Calculated properties

LDA predicts that TiCu2Al in Fm-3m (+2% biaxial strain in the (110) plane) (remark: without LO-TO splitting) has a highest-frequency Γ mode without LO–TO splitting of 307 cm⁻¹.

optB88-vdW gives AgKF2 in P6_3/mmc, #194 a reciprocal of the direction-averaged inverse hole effective mass of 5.759 m₀.

MACE-MPA-0+D3(BJ) (machine-learned potential) gives chalcopyrite copper aluminum ditelluride (+3% (100) biaxial strain, out-of-plane dimension fixed) (remark: without LO-TO splitting) a highest-frequency Γ mode without LO–TO splitting of 288 cm⁻¹.

PBEsol predicts that MgSrPdAg in R3m has a mean ρ_0 × λ over crystal directions of 15.57 10⁻¹⁶ Ω m², an in-plane ρ_0 × λ (⊥ c) of 13.75 10⁻¹⁶ Ω m², a ρλ figure of merit for c-axis transport of 21.20 10⁻¹⁶ Ω m², a ν_H of 0.274, a longitudinal sound speed in the polycrystalline material of 3.630 km/s and a speed of sound (shear waves, polycrystal) of 2.025 km/s.